First-principles data

optB88-vdW gives a P$_{\mathrm{O}}$ center in ReOCl$_{4}$ (I4) (site fraction 1/5) (remark: doubtful) a computed largest gap near E$_{F}$ of 0.574 eV.
DFT-PBEsol gives a S$_{\mathrm{N}}$ center (next to 1 As) in Mg$_{2}$AsN$_{3}$ (Cmc2$_{1}$) (site fraction 1/24) (remark: doubtful: the cell isn't fully relaxed) a total spin moment m$_{s}$ of the cell of 0.673 Bohr magnetons and a largest on-site spin moment of 0.119 Bohr magnetons.
PET-OMAD-S (machine-learned potential) gives a neutral Sb-on-S antisite in Sc4Sb2PS (P2/m) (32-atom cell, from the pure elements) a defect formation energy of 2.5 eV.
BEEF-vdW gives the (101) face of CoNbGe$_{2}$ (P4/nmm) (film 13.5 angstroms in thickness) (remark: doubtful: it includes the strain energy of another functional's geometry) a surface energy of 1.6 J/m2.
DFT-r2SCAN predicts that the (11-20) surface of Hf2AsP (P63/mmc) (3.7 Å film) has an electronic DOS in a window of about ±0.2 eV centered on the Fermi energy of 0.453 states/eV per atom.
DFT-PBEsol predicts that the (110) face of α-dicobalt silicide (film 8.8 angstroms in thickness) has a surface energy of 2.9 J/m2.
r2SCAN+D4 gives Ag substituting for Mg in Mg2Al3B10 (P6/mmm) (25% Ag) an electronic DOS in a window of about ±0.4 eV centered on the Fermi energy of 0.104 states/eV per atom.
HSEsol predicts that the (001) surface of SnGe2 (Imma) (12.0 Å film, hydrogen-capped) has a computed band gap of 0.7 eV.
DFT-PBEsol predicts that ScNaV2O7 (C2) has an E$_{f}$ of -2.7 eV per atom.
vdW-DF3-opt1 predicts that Ba$_{2}$HgAsSb (P2$_{1}$/m) (remark: doubtful: the gap is so narrow that the bands may be inverted) has a harmonic mean of the directional hole effective masses of 0.075 m0.
DFT-r2SCAN gives a Pt$_{\mathrm{Pd}}$ center in PdAu$_{7}$ (Fm$\bar{3}$m) (site fraction 1/4) a lattice parameter a of 8.188 Å, an average distance from the impurity site to the 12 nearest atoms of 2.897 Å and a ΔV/V (per-atom volumes) of 0.057 %.
DFT-HSE06 gives In$_{4}$NP$_{2}$As (Cm) (remark: doubtful: it includes the strain energy of another functional's geometry) an E$_{f}$ of -0.1 eV per atom.